| formula | space group | case | functional | result |
|---|---|---|---|---|
| NiPd3In8 | Pm-3m | - | HSE06 | highest zone-centre vibration of the computed cell 176.5 cm⁻¹; energy of mixing from PdIn2 and NiIn2 in the Fm-3m structure 2.389 meV/atom |
| Rb2TiBr2Cl4 | I4/mmm, #139 | - | r2SCAN+D3(BJ) | highest zone-centre vibration of the computed cell 335.7 cm⁻¹; energy of mixing from Rb2TiBr6 and Rb2TiCl6 in the Fm-3m structure 3.124 meV/atom |
| lanthanum yttrium oxide (LaYO3) | C2/m, #12 | - | r2SCAN | highest zone-centre vibration of the computed cell 562.1 cm⁻¹ |
| CsKGaCl5 | Imm2, #44 | - | BLYP | highest zone-centre vibration of the computed cell 315.5 cm⁻¹ |
| Sr3CaTa2O9 | P-3m1 | - | r2SCAN | highest zone-centre vibration of the computed cell 877.8 cm⁻¹ |
| RbTaOI2Br2 | C2, #5 | - | r2SCAN+D3(BJ) | highest zone-centre vibration of the computed cell 575.7 cm⁻¹; energy of mixing from RbTaOBr4 and RbTaOI4 in the C2 structure -0.002 meV/atom |
| CaGeSe2 | R-3m, #166 | - | r2SCAN | highest zone-centre vibration of the computed cell 229.4 cm⁻¹ |
| HfTiZr2N | Pmmm, #47 | - | PET-MAD-S 1.6 (machine-learned potential) | highest zone-centre vibration of the computed cell 575.3 cm⁻¹; energy of mixing from Hf2Zr2N and Ti2Zr2N in the P4/mmm structure -9.978 meV/atom |
| ordered In0.5Al0.5P0.25Sb0.5As0.25 | Pmm2, #25 | - | HSE06 | highest zone-centre vibration of the computed cell 372.9 cm⁻¹; energy of mixing from In2Al2PAs3 and In2Al2PSb3 in the Pmm2 structure 25.54 meV/atom |
| Ba6ZrSe2S6 | Fm-3m, #225 | - | r2SCAN | highest zone-centre vibration of the computed cell 281.8 cm⁻¹; energy of mixing from Ba6ZrS8 and Ba6ZrSe8 in the Fm-3m structure 15.05 meV/atom |
| K3RbBeP2 | R3m, #160 | - | r2SCAN | highest zone-centre vibration of the computed cell 867.9 cm⁻¹; energy of mixing from Rb4BeP2 and K4BeP2 in the R-3m structure 6.085 meV/atom |
| BeCu2GeSe4 | I-4 | - | PBEsol | highest zone-centre vibration of the computed cell 481.5 cm⁻¹ |
| α-germanium nitride | - | - | PBEsol | highest zone-centre vibration of the computed cell 875.7 cm⁻¹ |
| Li3RhO4 | Cmmm, #65 | +2% biaxial strain in (010), no Poisson relaxation | PBEsol | highest zone-centre vibration of the computed cell 654.4 cm⁻¹; largest spin moment on one atom 0.839 μB; energy relative to the unstrained cell 4.665 meV/atom; mean in-plane stress, positive in tension 4.074 GPa |
| Ca2BeN2 | I4/mmm | - | r2SCAN | highest zone-centre vibration of the computed cell 1229 cm⁻¹ |
| PoSe2 | C2/m, #12 | - | LDA | highest zone-centre vibration of the computed cell 194.5 cm⁻¹ |